crystal  symmetry  case  theory  remark  result
m-hafnium dioxide  -  H-N pair (Hᵢ–N_{O}), O site surrounded by 3 Hf atoms averaging 2.08 Å away, m_tot(q = +1) = 1 μB, m_tot(q = 0) = 0 μB  HISS  one charge is never the lowest (negative U); such values missed their lab check  relaxation energy (charge +1, from the geometry of charge 0) 1.34 eV; Huang Rhys factor (charge +1, from the geometry of charge 0) 37; effective phonon energy (charge +1, along the +1/0 configuration coordinate) 31 meV; relaxation energy (charge 0, from the geometry of charge +1) 1.50 eV; Huang Rhys factor (charge 0, from the geometry of charge +1) 37; effective phonon energy (charge 0, along the +1/0 configuration coordinate) 36 meV
diamond cubic elemental silicon  -  Be interstitial (Beᵢ), N↑ − N↓ equivalent to 0 μB at q = +2 and 1 μB at q = +1  r2SCAN  such values missed their lab check  relaxation energy (charge +2, from the geometry of charge +1) 0.11 eV; relaxation energy (charge +1, from the geometry of charge +2) 0.01 eV
beta-Si3N4  P63/m  interstitial C, net spin 1 μB at charge +1 and 2 μB at charge 0, in a metastable form at charge 0  HISS  from an extrapolated curve; such values missed their lab check  relaxation energy (charge 0, from the geometry of charge +1) 3.40 eV
wurtzite GaN  P63mc  Ru on Ga's site, net spin 3 μB at charge 0 and 4 μB at charge -1, in a metastable form at charge 0  r2SCAN  a lower electronic state was found; the spin is unsure; such values missed their lab check  relaxation energy (charge 0, from the geometry of charge -1) 0.68 eV; Huang Rhys factor (charge 0, from the geometry of charge -1) 24; effective phonon energy (charge 0, along the 0/-1 configuration coordinate) 24 meV; relaxation energy (charge -1, from the geometry of charge 0) 0.66 eV; Huang Rhys factor (charge -1, from the geometry of charge 0) 22; effective phonon energy (charge -1, along the 0/-1 configuration coordinate) 25 meV
4H-carborundum  -  W interstitial (Wᵢ), N↑ − N↓ equivalent to 1 μB at q = +1 and 0 μB at q = 0  DD-r²SCAN  such values missed their lab check  relaxation energy (charge +1, from the geometry of charge 0) 0.45 eV; Huang Rhys factor (charge +1, from the geometry of charge 0) 11; effective phonon energy (charge +1, along the +1/0 configuration coordinate) 37 meV; relaxation energy (charge 0, from the geometry of charge +1) 0.43 eV; Huang Rhys factor (charge 0, from the geometry of charge +1) 8.7; effective phonon energy (charge 0, along the +1/0 configuration coordinate) 42 meV
quartz (silicon dioxide)  P3₂21  C atom occupying an O lattice site (CO), N↑ − N↓ equivalent to 0 μB at q = +2 and 1 μB at q = +1  DD-r²SCAN  one charge is never the lowest (negative U); such values missed their lab check  relaxation energy (charge +2, from the geometry of charge +1) 1.66 eV; Huang Rhys factor (charge +2, from the geometry of charge +1) 24; effective phonon energy (charge +2, along the +2/+1 configuration coordinate) 63 meV; relaxation energy (charge +1, from the geometry of charge +2) 1.66 eV; Huang Rhys factor (charge +1, from the geometry of charge +2) 23; effective phonon energy (charge +1, along the +2/+1 configuration coordinate) 64 meV
alpha-aluminium oxide  R3̄c  Au interstitial (Auᵢ), overall spin moment 0 μB when the defect charge is +1, 1 μB when it is 0, metastable arrangement when it is +1  DD-r²SCAN  one charge is never the lowest (negative U); such values missed their lab check  relaxation energy (charge +1, from the geometry of charge 0) 1.46 eV; Huang Rhys factor (charge +1, from the geometry of charge 0) 48; effective phonon energy (charge +1, along the +1/0 configuration coordinate) 24 meV; relaxation energy (charge 0, from the geometry of charge +1) 1.60 eV; Huang Rhys factor (charge 0, from the geometry of charge +1) 47; effective phonon energy (charge 0, along the +1/0 configuration coordinate) 28 meV
InGaZnO4  P2/m  S on O's site, with its cations ordered, on the O site with 2 Ga + 2 Zn neighbours at a mean 1.99 Å, net spin 1 μB at charge +3 and 0 μB at charge +2, in a metastable form at charge +3  r2SCAN  one charge is never the lowest (negative U); an unsure charge correction; one charge would lose its carrier to a band; from an extrapolated curve; such values missed their lab check  relaxation energy (charge +3, from the geometry of charge +2) 0.64 eV; Huang Rhys factor (charge +3, from the geometry of charge +2) 30
wurtzite AlN  P63mc  Sn on Al's site, net spin 1 μB at charge 0 and 0 μB at charge -1  HSE06  one charge is never the lowest (negative U); such values missed their lab check  relaxation energy (charge 0, from the geometry of charge -1) 1.27 eV; relaxation energy (charge -1, from the geometry of charge 0) 1.35 eV